DFT results

hydroxylated monoclinic HfO2(-111), with 2.3 terminal OH and 2.3 bridging OH per nm², surface Hf atom (bonded to 6 O, and to S of the adsorbate; 1.6 Å below the adsorbate-free surface's top heavy atom) beside intact adsorbed thiophene, coverage 0.76 per nm² by r²SCAN on r²SCAN+rVV10 geometries → Bader effective charge of hafnium in the ground state 2.64 e, final-state partial charge on Hf from Bader analysis, including the charge of the core hole 2.75 e